At the r2SCAN+rVV10 level, Ag4IBr3 (Pmn21) shows a 4d orbital population per Ag atom (occupied states) of 9.9, a normalized first moment of the occupied Ag 4d projected density of states about the VBM of -2.64 eV, a 5p orbital population per I atom (occupied states) of 5.4, a normalized first moment of the occupied I 5p projected density of states about the VBM of -2.53 eV, a 4p orbital population per Br atom (occupied states) of 5.6 and a normalized first moment of the occupied Br 4p projected density of states about the VBM of -3.07 eV.
According to DFT-r2SCAN, SnPd6Y (P4/mmm, No. 123) has a 5p orbital population per Sn atom (occupied states) of 2.3 and a barycentre of the filled part of the Sn 5p band referenced to the Fermi energy of -4.38 eV.
At the r2SCAN+rVV10 level, ScCuAgSe3 (Cmcm, No. 63) shows a 4d orbital population per Ag atom (occupied states) of 9.8, a barycentre of the filled part of the Ag 4d band referenced to the Fermi energy of -3.44 eV, a 3d orbital population per Cu atom (occupied states) of 9.6, a barycentre of the filled part of the Cu 3d band referenced to the Fermi energy of -2.58 eV, a 3d orbital population per Sc atom (occupied states) of 1.8 and a 4p orbital population per Se atom (occupied states) of 4.7.
According to DFT-r2SCAN, Rh7Sc3As4 (C2/m, No. 12) has a 3d orbital population per Sc atom (occupied states) of 1.8, a barycentre of the filled part of the Sc 3d band referenced to the Fermi energy of -2.54 eV, a 4d orbital population per Rh atom (occupied states) of 8.3, a barycentre of the filled part of the Rh 4d band referenced to the Fermi energy of -2.97 eV, a 4s orbital population per As atom (occupied states) of 1.5 and a barycentre of the filled part of the As 4s band referenced to the Fermi energy of -12.65 eV.
At the DFT-r2SCAN level, Ag6ZnAl (P4/mmm) shows a 4d orbital population per Ag atom (occupied states) of 9.8, a barycentre of the filled part of the Ag 4d band referenced to the Fermi energy of -5.18 eV, a 3d orbital population per Zn atom (occupied states) of 10, a barycentre of the filled part of the Zn 3d band referenced to the Fermi energy of -7.70 eV, a 3p orbital population per Al atom (occupied states) of 2.7 and a barycentre of the filled part of the Al 3p band referenced to the Fermi energy of -3.51 eV.
According to DFT-r2SCAN, ZrSnO4 (I-4m2) has a 4d orbital population per Zr atom (occupied states) of 1.7, a normalized first moment of the occupied Zr 4d projected density of states about the VBM of -2.65 eV, a 5s orbital population per Sn atom (occupied states) of 0.6, a normalized first moment of the occupied Sn 5s projected density of states about the VBM of -5.84 eV, a 5p orbital population per Sn atom (occupied states) of 0.9 and a normalized first moment of the occupied Sn 5p projected density of states about the VBM of -3.31 eV.
At the r2SCAN+U+rVV10 level, CoBr2·2H2O (C2/m, No. 12) shows a 4p orbital population per Br atom (occupied states) of 5.6 and a normalized first moment of the occupied Br 4p projected density of states about the VBM of -1.70 eV.
According to r2SCAN+rVV10, AlLa6Te5 (C2/m, No. 12) has a 5s orbital population per Te atom (occupied states) of 1.6, a barycentre of the filled part of the Te 5s band referenced to the Fermi energy of -12.05 eV, a 5p orbital population per Te atom (occupied states) of 4.4 and a barycentre of the filled part of the Te 5p band referenced to the Fermi energy of -3.78 eV.
According to DFT-r2SCAN, ThH2S3O12 (P-1, No. 2) has a 6d orbital population per Th atom (occupied states) of 1.4, a normalized first moment of the occupied Th 6d projected density of states about the VBM of -5.25 eV, a 5f orbital population per Th atom (occupied states) of 0.5, a normalized first moment of the occupied Th 5f projected density of states about the VBM of -3.19 eV, a 1s orbital population per H atom (occupied states) of 0.4 and a normalized first moment of the occupied H 1s projected density of states about the VBM of -8.44 eV.
According to DFT-r2SCAN, MgTiPd2Bi2 (I-42d) has a 3d orbital population per Ti atom (occupied states) of 2.7, a normalized first moment of the occupied Ti 3d projected density of states about the VBM of -1.92 eV, a 4d orbital population per Pd atom (occupied states) of 9.3, a normalized first moment of the occupied Pd 4d projected density of states about the VBM of -3.95 eV, a 6s orbital population per Bi atom (occupied states) of 1.7 and a normalized first moment of the occupied Bi 6s projected density of states about the VBM of -11.60 eV.
At the r2SCAN+rVV10 level, C22H32N8O10PtS4 (P-1, No. 2) shows a 2p orbital population per N atom (occupied states) of 3.3, a normalized first moment of the occupied N 2p projected density of states about the VBM of -7.06 eV, a 1s orbital population per H atom (occupied states) of 0.6, a normalized first moment of the occupied H 1s projected density of states about the VBM of -7.24 eV, a 5d orbital population per Pt atom (occupied states) of 8.8 and a normalized first moment of the occupied Pt 5d projected density of states about the VBM of -2.29 eV.
At the DFT-r2SCAN level, Ag13As3O12I4 (P2_1/m, No. 11) shows a 2p orbital population per O atom (occupied states) of 5.0, a normalized first moment of the occupied O 2p projected density of states about the VBM of -3.61 eV, a 5p orbital population per I atom (occupied states) of 5.3 and a normalized first moment of the occupied I 5p projected density of states about the VBM of -2.86 eV.